Calculated properties

Y3GaO6 (Cmc21)
functional: r2SCAN
ε_inf: 3.84
frequency of the softest optical mode at the Brillouin-zone center: 93 cm⁻¹
highest zone-centre phonon wavenumber with the longitudinal-optical (LO) correction: 693 cm⁻¹

CaLaMgTaO6 (Pc)
functional: r²SCANh
ε_inf: 3.99
frequency of the softest optical mode at the Brillouin-zone center: 83 cm⁻¹
highest zone-centre phonon wavenumber with the longitudinal-optical (LO) correction: 790 cm⁻¹